Relaxed structures from a DFT study of these cases:
- dimethylbis(methylcyclopentadienyl)hafnium adsorbed on TiN(111), with a full layer of O in the places of the next N, and H on one O in three
- the reaction O-H* + Hf(MeCp)2Me2 → O-Hf(MeCp)2Me* + CH4 (Hf(MeCp)2Me2 = dimethylbis(methylcyclopentadienyl)hafnium) on TiN(111), with a full layer of O in the places of the next N, and H on one O in three
- the reaction O-H* + Hf(MeCp)2Me2 → O-Hf(MeCp)Me2* + MeCpH (Hf(MeCp)2Me2 = dimethylbis(methylcyclopentadienyl)hafnium) on TiN(111), with a full layer of O in the places of the next N, and H on one O in three

They can include metastable forms and reference structures, such as a clean host or a free molecule. Learned potentials proposed many of the starting structures, and made any amorphous part.

A slab (C14H27HfN63O42Ti84), relaxed in r2SCAN+rVV10 with the first 84 atoms held:
231
Lattice="13.6884 0 0 -6.8442 11.8545 0 0 0 32.5" pbc="T T F"
O 4.563 0 6
O 1.63 0.564 6
O 12.385 1.129 6
O 9.452 1.694 6
O 6.518 2.258 6
O 3.585 2.822 6
O 0.652 3.387 6
O -2.281 3.952 6
O 8.474 4.516 6
O 5.541 5.08 6
O 2.607 5.645 6
O -0.326 6.21 6
O -3.259 6.774 6
O 7.496 7.338 6
O 4.563 7.903 6
O 1.63 8.468 6
O -1.304 9.032 6
O -4.237 9.596 6
O 6.518 10.161 6
O 3.585 10.726 6
O 0.652 11.29 6
Ti 9.126 0 6.95
Ti 6.192 0.564 6.95
Ti 3.259 1.129 6.95
Ti 0.326 1.694 6.95
Ti 11.081 2.258 6.95
Ti 8.148 2.822 6.95
Ti 5.215 3.387 6.95
Ti 2.281 3.952 6.95
Ti -0.652 4.516 6.95
Ti 10.103 5.08 6.95
Ti 7.17 5.645 6.95
Ti 4.237 6.21 6.95
Ti 1.304 6.774 6.95
Ti -1.63 7.338 6.95
Ti -4.563 7.903 6.95
Ti 6.192 8.468 6.95
Ti 3.259 9.032 6.95
Ti 0.326 9.596 6.95
Ti -2.607 10.161 6.95
Ti -5.541 10.726 6.95
Ti 5.215 11.29 6.95
N 0 0 8.17
N 10.755 0.564 8.17
N 7.822 1.129 8.17
N 4.889 1.694 8.17
N 1.956 2.258 8.17
N -0.978 2.822 8.17
N 9.778 3.387 8.17
N 6.844 3.952 8.17
N 3.911 4.516 8.17
N 0.978 5.08 8.17
N -1.956 5.645 8.17
N 8.8 6.21 8.17
N 5.866 6.774 8.17
N 2.933 7.338 8.17
N 0 7.903 8.17
N -2.933 8.468 8.17
N 7.822 9.032 8.17
N 4.889 9.596 8.17
N 1.956 10.161 8.17
N -0.978 10.726 8.17
N -3.911 11.29 8.17
Ti 4.563 0 9.389
Ti 1.63 0.564 9.389
Ti 12.385 1.129 9.389
Ti 9.452 1.694 9.389
Ti 6.518 2.258 9.389
Ti 3.585 2.822 9.389
Ti 0.652 3.387 9.389
Ti -2.281 3.952 9.389
Ti 8.474 4.516 9.389
Ti 5.541 5.08 9.389
Ti 2.607 5.645 9.389
Ti -0.326 6.21 9.389
Ti -3.259 6.774 9.389
Ti 7.496 7.338 9.389
Ti 4.563 7.903 9.389
Ti 1.63 8.468 9.389
Ti -1.304 9.032 9.389
Ti -4.237 9.596 9.389
Ti 6.518 10.161 9.389
Ti 3.585 10.726 9.389
Ti 0.652 11.29 9.389
N 9.122 0.004 10.612
N 6.196 0.567 10.612
N 3.258 1.126 10.613
N 0.323 1.697 10.613
N 11.085 2.26 10.613
N 8.147 2.819 10.613
N 5.212 3.39 10.613
N 2.285 3.953 10.613
N -0.653 4.513 10.613
N 10.1 5.084 10.612
N 7.173 5.647 10.613
N 4.236 6.205 10.612
N 1.3 6.777 10.612
N -1.626 7.34 10.612
N 9.125 7.899 10.613
N 6.189 8.471 10.612
N 3.263 9.035 10.612
N 0.325 9.593 10.612
N -2.611 10.164 10.613
N -5.537 10.728 10.613
N 5.214 11.287 10.612
Ti -0.001 0.003 11.834
Ti 10.755 0.564 11.836
Ti 4.888 1.695 11.834
Ti 1.956 2.259 11.834
Ti 9.778 3.389 11.834
Ti 6.845 3.952 11.834
Ti 0.977 5.081 11.834
Ti -1.957 5.645 11.835
Ti 5.866 6.775 11.834
Ti 2.932 7.338 11.831
Ti -2.934 8.468 11.833
Ti 7.822 9.032 11.833
Ti 1.954 10.164 11.833
Ti -0.977 10.728 11.833
Ti 7.822 1.131 11.851
Ti -0.979 2.824 11.852
Ti 3.912 4.517 11.851
Ti 8.799 6.21 11.851
Ti -0.001 7.904 11.85
Ti 4.888 9.598 11.851
Ti -3.911 11.292 11.851
N 1.639 0.558 13.068
N 12.387 1.142 13.07
N 9.44 1.69 13.069
N 6.526 2.251 13.067
N 3.588 2.836 13.068
N 0.64 3.383 13.068
N -2.273 3.944 13.069
N 8.476 4.531 13.067
N 5.529 5.077 13.068
N 2.615 5.638 13.067
N -0.325 6.222 13.067
N -3.269 6.771 13.069
N 7.505 7.331 13.068
N 4.567 7.914 13.064
N 1.618 8.463 13.062
N -1.296 9.024 13.066
N -4.234 9.609 13.067
N 6.507 10.158 13.067
N 3.594 10.722 13.065
N 0.655 11.303 13.067
N -2.293 11.851 13.067
Ti 6.116 0.539 14.245
Ti 8.163 2.906 14.246
Ti 2.205 3.927 14.249
Ti -0.637 4.597 14.25
Ti 7.092 5.621 14.25
Ti 4.249 6.292 14.248
Ti -4.547 7.983 14.248
Ti 3.19 9.013 14.231
Ti 0.341 9.669 14.246
Ti -2.545 10.108 14.249
Ti -5.618 10.7 14.249
Ti 3.275 1.211 14.25
Ti 0.388 1.642 14.25
Ti 11.004 2.232 14.251
Ti 5.276 3.335 14.251
Ti 10.164 5.028 14.251
Ti 1.358 6.725 14.251
Ti -1.702 7.314 14.259
Ti 6.254 8.417 14.253
Ti 5.23 11.369 14.254
Ti 2.341 11.799 14.252
O 0.001 0.002 15.269
O 10.752 0.563 15.278
O 4.891 1.693 15.272
O 1.956 2.26 15.27
O 9.776 3.387 15.271
O 6.844 3.952 15.271
O 0.979 5.082 15.268
O -1.956 5.644 15.269
O 5.863 6.775 15.271
O 2.929 7.339 15.265
O -2.934 8.47 15.269
O 7.823 9.033 15.267
O 1.955 10.159 15.277
O -0.977 10.724 15.264
O 7.821 1.138 15.379
O -0.977 2.824 15.383
O 3.911 4.519 15.383
O 8.8 6.211 15.382
O -0.002 7.9 15.37
O 4.899 9.598 15.364
O -3.91 11.29 15.382
H 7.795 1.175 16.34
H -0.971 2.831 16.345
H 3.908 4.521 16.346
H 8.803 6.217 16.344
H 0.041 7.943 16.344
H 4.873 9.581 16.334
H -3.921 11.29 16.344
H 3.095 8.551 17.086
H 0.257 11.42 17.416
H 0.717 9.197 17.494
H 3.59 11.131 17.702
C 3.572 8.916 17.982
H 1.066 7.555 18.095
H 6.062 0.765 18.206
H -1.214 10.909 18.19
C 3.815 10.273 18.323
C -0.38 11.604 18.283
H 4.828 6.235 18.389
C 0.684 8.544 18.374
H 3.079 6.209 18.624
H -0.354 8.451 18.706
C 4.017 6.601 19.027
C 4.022 8.093 19.038
H 9.038 0.775 19.285
C 4.414 10.285 19.609
C 0.355 11.41 19.568
C 8.444 0.13 19.917
Hf 2.056 9.532 19.871
H 4.161 6.189 20.025
C 4.529 8.946 20.048
H 4.728 11.161 20.155
H -0.977 10.051 20.714
C -0.074 10.643 20.68
H 4.928 8.622 20.998
H 2.257 6.998 21.1
C 1.926 11.588 21.241
C 1.914 7.969 21.468
C 0.88 10.765 21.714
H 9.651 0.023 21.794
H 0.871 7.852 21.783
H 2.493 8.191 22.371
H 0.834 10.289 22.68

A slab (C14H27HfN63O42Ti84), relaxed in r2SCAN+rVV10 with the first 84 atoms held:
231
Lattice="13.6884 0 0 -6.8442 11.8545 0 0 0 32.5" pbc="T T F"
O 4.563 0 6
O 1.63 0.564 6
O 12.385 1.129 6
O 9.452 1.694 6
O 6.518 2.258 6
O 3.585 2.822 6
O 0.652 3.387 6
O -2.281 3.952 6
O 8.474 4.516 6
O 5.541 5.08 6
O 2.607 5.645 6
O -0.326 6.21 6
O -3.259 6.774 6
O 7.496 7.338 6
O 4.563 7.903 6
O 1.63 8.468 6
O -1.304 9.032 6
O -4.237 9.596 6
O 6.518 10.161 6
O 3.585 10.726 6
O 0.652 11.29 6
Ti 9.126 0 6.95
Ti 6.192 0.564 6.95
Ti 3.259 1.129 6.95
Ti 0.326 1.694 6.95
Ti 11.081 2.258 6.95
Ti 8.148 2.822 6.95
Ti 5.215 3.387 6.95
Ti 2.281 3.952 6.95
Ti -0.652 4.516 6.95
Ti 10.103 5.08 6.95
Ti 7.17 5.645 6.95
Ti 4.237 6.21 6.95
Ti 1.304 6.774 6.95
Ti -1.63 7.338 6.95
Ti -4.563 7.903 6.95
Ti 6.192 8.468 6.95
Ti 3.259 9.032 6.95
Ti 0.326 9.596 6.95
Ti -2.607 10.161 6.95
Ti -5.541 10.726 6.95
Ti 5.215 11.29 6.95
N 0 0 8.17
N 10.755 0.564 8.17
N 7.822 1.129 8.17
N 4.889 1.694 8.17
N 1.956 2.258 8.17
N -0.978 2.822 8.17
N 9.778 3.387 8.17
N 6.844 3.952 8.17
N 3.911 4.516 8.17
N 0.978 5.08 8.17
N -1.956 5.645 8.17
N 8.8 6.21 8.17
N 5.866 6.774 8.17
N 2.933 7.338 8.17
N 0 7.903 8.17
N -2.933 8.468 8.17
N 7.822 9.032 8.17
N 4.889 9.596 8.17
N 1.956 10.161 8.17
N -0.978 10.726 8.17
N -3.911 11.29 8.17
Ti 4.563 0 9.389
Ti 1.63 0.564 9.389
Ti 12.385 1.129 9.389
Ti 9.452 1.694 9.389
Ti 6.518 2.258 9.389
Ti 3.585 2.822 9.389
Ti 0.652 3.387 9.389
Ti -2.281 3.952 9.389
Ti 8.474 4.516 9.389
Ti 5.541 5.08 9.389
Ti 2.607 5.645 9.389
Ti -0.326 6.21 9.389
Ti -3.259 6.774 9.389
Ti 7.496 7.338 9.389
Ti 4.563 7.903 9.389
Ti 1.63 8.468 9.389
Ti -1.304 9.032 9.389
Ti -4.237 9.596 9.389
Ti 6.518 10.161 9.389
Ti 3.585 10.726 9.389
Ti 0.652 11.29 9.389
N 9.123 0.004 10.613
N 6.196 0.567 10.612
N 3.258 1.126 10.613
N 0.323 1.697 10.614
N 11.085 2.26 10.613
N 8.147 2.819 10.613
N 5.211 3.39 10.613
N 2.285 3.953 10.613
N -0.652 4.512 10.612
N 10.1 5.083 10.612
N 7.173 5.647 10.613
N 4.236 6.206 10.612
N 1.3 6.777 10.613
N -1.627 7.34 10.612
N 9.124 7.899 10.612
N 6.189 8.471 10.613
N 3.263 9.035 10.613
N 0.325 9.593 10.612
N -2.611 10.165 10.613
N -5.537 10.728 10.613
N 5.214 11.287 10.613
Ti 0 0.002 11.835
Ti 10.756 0.565 11.835
Ti 4.89 1.695 11.835
Ti 1.955 2.259 11.835
Ti 9.778 3.387 11.833
Ti 6.845 3.951 11.834
Ti 0.977 5.081 11.834
Ti -1.955 5.645 11.832
Ti 5.866 6.775 11.832
Ti 2.933 7.34 11.832
Ti -2.934 8.47 11.832
Ti 7.822 9.032 11.835
Ti 1.954 10.162 11.834
Ti -0.978 10.728 11.834
Ti 7.822 1.13 11.853
Ti -0.978 2.825 11.852
Ti 3.911 4.518 11.853
Ti 8.8 6.21 11.851
Ti -0.001 7.904 11.851
Ti 4.888 9.599 11.852
Ti -3.912 11.292 11.853
N 1.638 0.557 13.069
N 12.387 1.141 13.069
N 9.44 1.69 13.069
N 6.527 2.251 13.07
N 3.587 2.836 13.069
N 0.642 3.384 13.07
N -2.27 3.943 13.067
N 8.476 4.528 13.066
N 5.531 5.077 13.067
N 2.615 5.638 13.067
N -0.324 6.222 13.065
N -3.271 6.77 13.064
N 7.504 7.331 13.066
N 4.564 7.915 13.065
N 1.618 8.465 13.066
N -1.296 9.026 13.066
N -4.235 9.61 13.067
N 6.507 10.159 13.068
N 3.594 10.72 13.068
N 0.654 11.304 13.068
N -2.293 11.851 13.069
Ti 6.115 0.539 14.25
Ti 0.388 1.642 14.249
Ti 11.003 2.233 14.249
Ti 8.162 2.906 14.25
Ti -0.634 4.599 14.249
Ti 10.167 5.026 14.244
Ti 7.092 5.623 14.247
Ti 4.25 6.287 14.248
Ti 1.366 6.725 14.245
Ti -1.709 7.312 14.243
Ti -4.549 7.985 14.246
Ti 6.249 8.419 14.248
Ti 3.187 9.008 14.248
Ti 0.342 9.679 14.247
Ti -2.546 10.107 14.249
Ti 3.274 1.212 14.25
Ti 5.274 3.337 14.256
Ti 2.208 3.928 14.257
Ti -5.619 10.698 14.251
Ti 5.229 11.369 14.259
Ti 2.343 11.801 14.25
O 0.001 0.002 15.271
O 10.754 0.566 15.272
O 4.89 1.693 15.271
O 1.955 2.258 15.271
O 9.777 3.39 15.271
O 6.845 3.957 15.276
O 0.979 5.087 15.276
O -1.955 5.647 15.27
O 5.866 6.776 15.274
O 2.934 7.339 15.274
O -2.934 8.467 15.27
O 7.82 9.028 15.275
O 1.955 10.158 15.275
O -0.977 10.725 15.271
O 7.822 1.13 15.382
O -0.978 2.824 15.381
O 3.912 4.513 15.363
O 8.809 6.208 15.366
O -0.01 7.906 15.366
O 4.889 9.602 15.361
O -3.911 11.29 15.381
H 7.823 1.13 16.344
H -0.978 2.822 16.343
H 3.932 4.582 16.334
H 8.831 6.201 16.328
H -0.028 7.906 16.328
H 4.87 9.532 16.333
H -3.909 11.295 16.344
H 5.012 5.469 17.646
H 1.463 7.025 17.569
H 7.325 7.075 17.552
H 3.789 8.653 17.648
H 3.245 5.723 17.688
H 5.556 8.392 17.685
H 7.251 5.331 17.828
H 1.563 8.772 17.817
C 4.122 5.446 18.285
C 7.559 6.282 18.267
C 1.243 7.832 18.272
C 4.682 8.675 18.283
H 8.648 6.255 18.405
H 0.156 7.877 18.414
H 3.983 4.428 18.663
H 4.826 9.693 18.659
C 6.903 6.525 19.585
C 1.902 7.597 19.59
Hf 4.403 7.061 19.819
H 7.119 8.72 19.84
H 1.688 5.404 19.856
H 6.252 4.495 20.207
C 6.787 7.773 20.24
H 2.555 9.63 20.201
C 2.021 6.352 20.25
C 6.331 5.548 20.435
C 2.476 8.578 20.434
C 2.657 6.561 21.496
C 6.154 7.57 21.488
C 5.873 6.186 21.611
C 2.938 7.946 21.611
H 2.872 5.802 22.233
H 5.941 8.332 22.223
H 5.403 5.704 22.454
H 3.411 8.431 22.45

A slab (C14H27HfN63O42Ti84), relaxed in r2SCAN+rVV10 with the first 84 atoms held:
231
Lattice="13.6884 0 0 -6.8442 11.8545 0 0 0 32.5" pbc="T T F"
O 4.563 0 6
O 1.63 0.564 6
O 12.385 1.129 6
O 9.452 1.694 6
O 6.518 2.258 6
O 3.585 2.822 6
O 0.652 3.387 6
O -2.281 3.952 6
O 8.474 4.516 6
O 5.541 5.08 6
O 2.607 5.645 6
O -0.326 6.21 6
O -3.259 6.774 6
O 7.496 7.338 6
O 4.563 7.903 6
O 1.63 8.468 6
O -1.304 9.032 6
O -4.237 9.596 6
O 6.518 10.161 6
O 3.585 10.726 6
O 0.652 11.29 6
Ti 9.126 0 6.95
Ti 6.192 0.564 6.95
Ti 3.259 1.129 6.95
Ti 0.326 1.694 6.95
Ti 11.081 2.258 6.95
Ti 8.148 2.822 6.95
Ti 5.215 3.387 6.95
Ti 2.281 3.952 6.95
Ti -0.652 4.516 6.95
Ti 10.103 5.08 6.95
Ti 7.17 5.645 6.95
Ti 4.237 6.21 6.95
Ti 1.304 6.774 6.95
Ti -1.63 7.338 6.95
Ti -4.563 7.903 6.95
Ti 6.192 8.468 6.95
Ti 3.259 9.032 6.95
Ti 0.326 9.596 6.95
Ti -2.607 10.161 6.95
Ti -5.541 10.726 6.95
Ti 5.215 11.29 6.95
N 0 0 8.17
N 10.755 0.564 8.17
N 7.822 1.129 8.17
N 4.889 1.694 8.17
N 1.956 2.258 8.17
N -0.978 2.822 8.17
N 9.778 3.387 8.17
N 6.844 3.952 8.17
N 3.911 4.516 8.17
N 0.978 5.08 8.17
N -1.956 5.645 8.17
N 8.8 6.21 8.17
N 5.866 6.774 8.17
N 2.933 7.338 8.17
N 0 7.903 8.17
N -2.933 8.468 8.17
N 7.822 9.032 8.17
N 4.889 9.596 8.17
N 1.956 10.161 8.17
N -0.978 10.726 8.17
N -3.911 11.29 8.17
Ti 4.563 0 9.389
Ti 1.63 0.564 9.389
Ti 12.385 1.129 9.389
Ti 9.452 1.694 9.389
Ti 6.518 2.258 9.389
Ti 3.585 2.822 9.389
Ti 0.652 3.387 9.389
Ti -2.281 3.952 9.389
Ti 8.474 4.516 9.389
Ti 5.541 5.08 9.389
Ti 2.607 5.645 9.389
Ti -0.326 6.21 9.389
Ti -3.259 6.774 9.389
Ti 7.496 7.338 9.389
Ti 4.563 7.903 9.389
Ti 1.63 8.468 9.389
Ti -1.304 9.032 9.389
Ti -4.237 9.596 9.389
Ti 6.518 10.161 9.389
Ti 3.585 10.726 9.389
Ti 0.652 11.29 9.389
N 9.122 0.004 10.612
N 6.196 0.567 10.612
N 3.258 1.126 10.613
N 0.323 1.697 10.613
N 11.085 2.26 10.613
N 8.147 2.82 10.612
N 5.212 3.39 10.613
N 2.285 3.953 10.613
N -0.653 4.513 10.613
N 10.1 5.084 10.612
N 7.173 5.647 10.613
N 4.236 6.206 10.612
N 1.3 6.777 10.612
N -1.626 7.34 10.612
N 9.125 7.899 10.613
N 6.189 8.471 10.612
N 3.263 9.035 10.612
N 0.325 9.593 10.612
N -2.611 10.165 10.613
N -5.537 10.728 10.613
N 5.214 11.287 10.612
Ti -0.001 0.003 11.834
Ti 10.755 0.564 11.836
Ti 4.888 1.695 11.834
Ti 1.956 2.259 11.834
Ti 9.778 3.389 11.834
Ti 6.845 3.952 11.834
Ti 0.977 5.081 11.834
Ti -1.957 5.645 11.834
Ti 5.866 6.776 11.834
Ti 2.932 7.339 11.832
Ti -2.934 8.468 11.832
Ti 7.822 9.032 11.834
Ti 1.954 10.164 11.833
Ti -0.977 10.728 11.833
Ti 7.822 1.131 11.85
Ti -0.979 2.824 11.852
Ti 3.912 4.517 11.851
Ti 8.799 6.21 11.851
Ti -0.001 7.904 11.85
Ti 4.888 9.598 11.851
Ti -3.911 11.291 11.851
N 1.639 0.558 13.068
N 12.387 1.142 13.07
N 9.44 1.69 13.068
N 6.526 2.251 13.066
N 3.588 2.836 13.068
N 0.64 3.383 13.068
N -2.273 3.944 13.069
N 8.476 4.531 13.067
N 5.529 5.078 13.068
N 2.615 5.639 13.067
N -0.325 6.222 13.067
N -3.269 6.771 13.069
N 7.505 7.331 13.068
N 4.567 7.914 13.064
N 1.618 8.463 13.062
N -1.296 9.024 13.066
N -4.234 9.609 13.066
N 6.507 10.158 13.067
N 3.594 10.722 13.065
N 0.655 11.303 13.066
N -2.293 11.851 13.067
Ti 6.117 0.539 14.245
Ti 8.163 2.905 14.245
Ti 5.276 3.335 14.25
Ti 2.205 3.927 14.249
Ti -0.636 4.596 14.249
Ti 4.25 6.292 14.249
Ti -4.547 7.984 14.248
Ti 3.19 9.013 14.231
Ti 0.342 9.669 14.244
Ti -2.545 10.109 14.248
Ti -5.618 10.7 14.249
Ti 3.276 1.211 14.251
Ti 0.388 1.642 14.25
Ti 11.004 2.232 14.251
Ti 10.164 5.027 14.251
Ti 7.092 5.62 14.25
Ti 1.358 6.726 14.253
Ti -1.702 7.314 14.259
Ti 6.253 8.418 14.253
Ti 5.23 11.369 14.254
Ti 2.34 11.799 14.252
O 0.002 0.002 15.269
O 10.752 0.563 15.278
O 4.891 1.693 15.272
O 1.957 2.259 15.27
O 9.776 3.387 15.271
O 6.844 3.952 15.27
O 0.979 5.082 15.268
O -1.957 5.644 15.268
O 5.863 6.775 15.271
O 2.929 7.339 15.266
O -2.934 8.47 15.269
O 7.824 9.033 15.267
O 1.955 10.159 15.276
O -0.976 10.724 15.262
O 7.821 1.137 15.381
O -0.977 2.823 15.383
O 3.911 4.518 15.383
O 8.8 6.211 15.382
O -0.002 7.901 15.371
O 4.898 9.598 15.364
O -3.91 11.29 15.382
H 7.795 1.177 16.343
H -0.972 2.829 16.345
H 3.909 4.515 16.346
H 8.804 6.217 16.344
H 0.037 7.953 16.344
H 4.867 9.585 16.334
H -3.919 11.287 16.344
H 3.078 8.568 17.098
H 0.08 11.444 17.407
H 0.693 9.247 17.481
H 3.551 11.168 17.637
C 3.552 8.962 17.984
H 1.043 7.615 18.112
H 5.886 0.757 18.236
C 3.783 10.332 18.284
H -1.333 10.886 18.256
C -0.52 11.611 18.304
C 0.66 8.609 18.373
H 4.824 6.305 18.471
H 3.078 6.272 18.721
H -0.378 8.521 18.705
C 4.015 6.685 19.103
C 4.008 8.177 19.066
H 8.928 0.841 19.163
C 4.381 10.388 19.568
C 0.276 11.457 19.557
C 8.369 0.206 19.837
Hf 2.029 9.623 19.854
C 4.506 9.065 20.049
H 4.171 6.307 20.113
H 4.688 11.283 20.086
C -0.097 10.721 20.708
H -0.986 10.114 20.796
H 4.908 8.773 21.008
H 2.216 7.104 21.11
C 1.906 11.717 21.162
C 1.891 8.083 21.474
H 9.646 0.183 21.671
C 0.893 10.893 21.7
H 0.852 7.982 21.807
H 2.49 8.306 22.364
H 0.893 10.447 22.682

A slab (C14H27HfN63O42Ti84), relaxed in r2SCAN+rVV10 with the first 84 atoms held:
231
Lattice="13.6884 0 0 -6.8442 11.8545 0 0 0 32.5" pbc="T T F"
O 4.563 0 6
O 1.63 0.564 6
O 12.385 1.129 6
O 9.452 1.694 6
O 6.518 2.258 6
O 3.585 2.822 6
O 0.652 3.387 6
O -2.281 3.952 6
O 8.474 4.516 6
O 5.541 5.08 6
O 2.607 5.645 6
O -0.326 6.21 6
O -3.259 6.774 6
O 7.496 7.338 6
O 4.563 7.903 6
O 1.63 8.468 6
O -1.304 9.032 6
O -4.237 9.596 6
O 6.518 10.161 6
O 3.585 10.726 6
O 0.652 11.29 6
Ti 9.126 0 6.95
Ti 6.192 0.564 6.95
Ti 3.259 1.129 6.95
Ti 0.326 1.694 6.95
Ti 11.081 2.258 6.95
Ti 8.148 2.822 6.95
Ti 5.215 3.387 6.95
Ti 2.281 3.952 6.95
Ti -0.652 4.516 6.95
Ti 10.103 5.08 6.95
Ti 7.17 5.645 6.95
Ti 4.237 6.21 6.95
Ti 1.304 6.774 6.95
Ti -1.63 7.338 6.95
Ti -4.563 7.903 6.95
Ti 6.192 8.468 6.95
Ti 3.259 9.032 6.95
Ti 0.326 9.596 6.95
Ti -2.607 10.161 6.95
Ti -5.541 10.726 6.95
Ti 5.215 11.29 6.95
N 0 0 8.17
N 10.755 0.564 8.17
N 7.822 1.129 8.17
N 4.889 1.694 8.17
N 1.956 2.258 8.17
N -0.978 2.822 8.17
N 9.778 3.387 8.17
N 6.844 3.952 8.17
N 3.911 4.516 8.17
N 0.978 5.08 8.17
N -1.956 5.645 8.17
N 8.8 6.21 8.17
N 5.866 6.774 8.17
N 2.933 7.338 8.17
N 0 7.903 8.17
N -2.933 8.468 8.17
N 7.822 9.032 8.17
N 4.889 9.596 8.17
N 1.956 10.161 8.17
N -0.978 10.726 8.17
N -3.911 11.29 8.17
Ti 4.563 0 9.389
Ti 1.63 0.564 9.389
Ti 12.385 1.129 9.389
Ti 9.452 1.694 9.389
Ti 6.518 2.258 9.389
Ti 3.585 2.822 9.389
Ti 0.652 3.387 9.389
Ti -2.281 3.952 9.389
Ti 8.474 4.516 9.389
Ti 5.541 5.08 9.389
Ti 2.607 5.645 9.389
Ti -0.326 6.21 9.389
Ti -3.259 6.774 9.389
Ti 7.496 7.338 9.389
Ti 4.563 7.903 9.389
Ti 1.63 8.468 9.389
Ti -1.304 9.032 9.389
Ti -4.237 9.596 9.389
Ti 6.518 10.161 9.389
Ti 3.585 10.726 9.389
Ti 0.652 11.29 9.389
N 9.123 0.004 10.612
N 6.196 0.567 10.612
N 3.258 1.126 10.612
N 0.323 1.697 10.613
N 11.085 2.26 10.613
N 8.147 2.82 10.613
N 5.212 3.39 10.614
N 2.285 3.954 10.613
N -0.653 4.513 10.613
N 10.1 5.084 10.613
N 7.174 5.647 10.614
N 4.236 6.206 10.613
N 1.3 6.777 10.613
N -1.626 7.34 10.613
N 9.125 7.899 10.613
N 6.189 8.47 10.613
N 3.262 9.034 10.613
N 0.325 9.593 10.613
N -2.611 10.164 10.613
N -5.537 10.727 10.612
N 5.213 11.286 10.612
Ti -0.002 0.001 11.832
Ti 10.755 0.564 11.833
Ti 4.888 1.694 11.835
Ti 1.956 2.26 11.834
Ti 9.778 3.389 11.834
Ti 6.845 3.952 11.835
Ti 0.978 5.081 11.835
Ti -1.956 5.646 11.835
Ti 5.866 6.775 11.834
Ti 2.934 7.338 11.834
Ti -2.933 8.468 11.834
Ti 7.821 9.032 11.834
Ti 1.955 10.163 11.834
Ti -0.979 10.727 11.832
Ti 7.822 1.131 11.851
Ti -0.978 2.824 11.852
Ti 3.912 4.517 11.852
Ti 8.8 6.212 11.852
Ti 0 7.904 11.853
Ti 4.888 9.596 11.851
Ti -3.912 11.291 11.851
N 1.637 0.558 13.065
N 12.387 1.143 13.067
N 9.44 1.691 13.067
N 6.528 2.253 13.067
N 3.588 2.836 13.068
N 0.641 3.383 13.068
N -2.272 3.945 13.068
N 8.477 4.529 13.069
N 5.53 5.077 13.069
N 2.616 5.638 13.069
N -0.323 6.223 13.068
N -3.27 6.772 13.07
N 7.505 7.331 13.068
N 4.564 7.916 13.069
N 1.62 8.463 13.067
N -1.297 9.026 13.066
N -4.236 9.609 13.066
N 6.505 10.157 13.067
N 3.593 10.718 13.068
N 0.655 11.302 13.064
N -2.293 11.852 13.066
Ti 6.124 0.541 14.24
Ti 3.273 1.208 14.247
Ti 0.388 1.641 14.25
Ti 11.004 2.233 14.249
Ti 2.205 3.924 14.249
Ti 10.166 5.03 14.249
Ti 7.092 5.619 14.25
Ti 4.252 6.292 14.249
Ti -4.545 7.985 14.249
Ti 6.255 8.414 14.249
Ti 0.34 9.672 14.244
Ti -2.549 10.115 14.245
Ti -5.619 10.7 14.247
Ti 5.229 11.372 14.248
Ti 8.164 2.902 14.257
Ti 5.277 3.332 14.25
Ti -0.636 4.599 14.25
Ti 1.364 6.723 14.256
Ti -1.702 7.315 14.255
Ti 3.179 9.009 14.251
Ti 2.34 11.805 14.252
O -0.001 0.001 15.268
O 10.756 0.565 15.268
O 4.891 1.689 15.276
O 1.956 2.258 15.271
O 9.779 3.39 15.27
O 6.844 3.952 15.273
O 0.98 5.079 15.27
O -1.956 5.646 15.271
O 5.867 6.775 15.272
O 2.935 7.34 15.271
O -2.93 8.473 15.279
O 7.823 9.034 15.27
O 1.951 10.163 15.27
O -0.979 10.727 15.276
O 7.829 1.135 15.365
O -0.977 2.823 15.381
O 3.911 4.516 15.382
O 8.8 6.211 15.382
O 0.005 7.895 15.364
O 4.889 9.598 15.379
O -3.926 11.292 15.369
H 7.809 1.073 16.337
H -0.978 2.822 16.343
H 3.906 4.522 16.344
H 8.799 6.207 16.344
H -0.008 7.96 16.336
H 4.898 9.602 16.341
H -3.953 11.301 16.336
H 4.662 0.37 17.193
H -0.574 9.344 17.304
H 0.179 11.663 17.341
H -2.883 9.627 17.494
C -2.535 11.751 18.099
C 7.289 0.235 18.318
H 7.02 1.296 18.326
H 0.75 8.691 18.313
C -0.318 8.933 18.287
C -2.898 10.39 18.261
H -0.902 8.022 18.449
H 8.367 0.135 18.464
H 5.015 2.446 18.81
C 4.178 0.552 19.35
C 4.4 2.009 19.597
H 3.445 2.541 19.606
C -3.233 10.196 19.622
Hf -0.798 10.705 19.576
H -3.54 9.263 20.072
H 0.984 7.418 20.322
H 2.192 9.894 20.343
C -3.098 11.439 20.286
H 4.887 2.195 20.557
C 1.295 10.136 20.895
H 8.265 0.494 21.095
H -0.593 7.267 21.097
C 0.396 7.717 21.189
C 0.316 9.202 21.31
C 0.888 11.43 21.287
H -3.288 11.62 21.334
C -0.722 9.938 21.931
C -0.366 11.314 21.925
H 0.872 7.292 22.077
H 5.899 0.27 22.341
H -1.62 9.515 22.359
